Calculated properties

formula & symmetry & case & theory & remark & result \\
\hline
In$_{5}$PAs$_{2}$Sb$_{2}$(11-20) surface & R3m & 6.7 Å thick film & DFT-PBE & - & electron affinity 4.34 eV \\
monoclinic GaAlO3 & C2/m & (100) surface, 17.5 Å film & DFT-PBEsol & - & electron affinity 3.72 eV \\
AgCuAl$_{3}$(11-20) surface & P3m1 & 8.4 Å thick film & DFT-r2SCAN & - & surface energy 0.92 J/m2 \\
Cr$_{3}$NiSb$_{4}$ & P-3m1 & substitutional As impurity at the Sb site (next to 6 Cr), As doping level: 25% & DFT (LDA) & - & density of states within about 0.4 eV of the Fermi level 0.778 states/eV per atom; spin polarisation near the Fermi level 6.41 %; net spin moment of the cell 7.269 μB; largest spin moment on one atom 2.307 μB \\
rock-salt AgBr & Fm-3m & (001) surface, 5.8 Å film & SevenNet-l3i5 (machine-learned potential) & - & surface energy 0.09 J/m2 \\
α-calcium(110) surface & - & 5.8 Å thick film & DFT-PBE & doubtful: it includes the strain energy of another functional's geometry & surface energy 0.55 J/m2 \\
ordered Ca$_{0.75}$Sr$_{0.25}$(111) surface & Pm-3m & 12.9 Å thick film & DFT (LDA) & doubtful & density of states within about 0.2 eV of the Fermi level 1.261 states/eV per atom \\
α-gallium(III) nitride & - & substitutional Se impurity at the N site, on 1 of 18 sublattice sites & DFT-PBEsol & - & lattice constant a 3.232 Å; lattice constant c 5.287 Å; mean distance from the doped site to its 4 nearest neighbours 2.348 Å; change in volume per atom 5.282 % \\
rock-salt hafnium mononitride & Fm-3m & neutral Hf vacancy, periodic cell with 32 atoms & DFT-r2SCAN & - & density of states within about 0.4 eV of the Fermi level 0.271 states/eV per atom \\
Sr$_{2}$GaSbO$_{6}$ & I4/m & neutral O vacancy (4-fold site), 40-atom simulation cell, with respect to the elemental phases & r²SCAN+rVV10 & - & formation energy 4.11 eV \\
ordered Hf$_{0.5}$Zr$_{0.5}$O$_{2}$(100) surface & P2$_{1}$ & 10.1 Å thick film & HSE06@PBE & - & calculated band gap 5.20 eV \\
Mo$_{2}$Co & I4/mcm & - & EAM (force field) & - & lowest optical phonon at the zone centre (negative if imaginary) 148.5 cm⁻¹ \\
ordered Sc$_{0.5}$Al$_{0.5}$N(110) surface & P4/mmm & 6.4 Å thick film & DFT-PBE & doubtful: it includes the strain energy of another functional's geometry & surface energy 0.92 J/m2 \\
CdHgZnSe$_{3}$ & Imm2 & substitutional Bi impurity at the Hg site, on 1 of 5 sublattice sites & SevenNet-0 (machine-learned potential) & - & substitution energy 0.08 eV \\
CSi3 & R3m & P substituting for Si (next to 1 C), 1 in 21 & SevenNet-l3i5 (machine-learned potential) & - & substitution energy -0.30 eV \\
InAlSb2 & P-4m2 & neutral Sb-on-Al antisite, 32-atom cell, from the pure elements & DFT-r2SCAN & - & formation energy 1.92 eV \\